{"formula": "Ca₂Cu₄GaSi₃", "sg": "P-4m2", "xc": "r2SCAN", "Ca 3d projected DOS at the Fermi level (states/eV per Ca atom)": 0.32, "Cu 3d projected DOS at the Fermi level (states/eV per Cu atom)": 0.13, "Ga 4s projected DOS at the Fermi level (states/eV per Ga atom)": 0.073, "Ga 4p projected DOS at the Fermi level (states/eV per Ga atom)": 0.35, "Si 3p projected DOS at the Fermi level (states/eV per Si atom)": 0.49}
{"formula": "NbVAl", "sg": "Pnma", "xc": "r2SCAN", "Nb 4d projected DOS at the Fermi level (states/eV per Nb atom)": 0.85, "V 3d projected DOS at the Fermi level (states/eV per V atom)": 1.22, "Al 3p projected DOS at the Fermi level (states/eV per Al atom)": 0.22}
{"formula": "zirconium", "sg": "P6₃/mmc", "xc": "r2SCAN", "Zr 4d projected DOS at the Fermi level (states/eV per Zr atom)": 1.16}
{"formula": "Ni₂RhSb₆", "sg": "P-31m", "xc": "r2SCAN", "Ni 3d projected DOS at the Fermi level (states/eV per Ni atom)": 0.14, "Rh 4d projected DOS at the Fermi level (states/eV per Rh atom)": 0.14, "Sb 5s projected DOS at the Fermi level (states/eV per Sb atom)": 0.018, "Sb 5p projected DOS at the Fermi level (states/eV per Sb atom)": 0.31}
{"formula": "YMgInGa", "sg": "Pmmm", "xc": "r2SCAN", "Y 4d projected DOS at the Fermi level (states/eV per Y atom)": 0.54, "In 5s projected DOS at the Fermi level (states/eV per In atom)": 0.030, "In 5p projected DOS at the Fermi level (states/eV per In atom)": 0.23, "Ga 4s projected DOS at the Fermi level (states/eV per Ga atom)": 0.030, "Ga 4p projected DOS at the Fermi level (states/eV per Ga atom)": 0.21}
{"formula": "CsMn₄S₈", "sg": "R-3m", "xc": "r²SCAN+rVV10", "Mn 3d projected DOS at the Fermi level (states/eV per Mn atom)": 0.52, "S 3p projected DOS at the Fermi level (states/eV per S atom)": 0.18}
{"formula": "HfNiRh₂", "sg": "P4/mmm", "xc": "r2SCAN", "Hf 5d projected DOS at the Fermi level (states/eV per Hf atom)": 0.36, "Ni 3d projected DOS at the Fermi level (states/eV per Ni atom)": 0.75, "Rh 4d projected DOS at the Fermi level (states/eV per Rh atom)": 0.75}
{"formula": "MgCuAg₂", "sg": "I-4m2", "xc": "r2SCAN", "Cu 3d projected DOS at the Fermi level (states/eV per Cu atom)": 0.076, "Ag 4d projected DOS at the Fermi level (states/eV per Ag atom)": 0.036}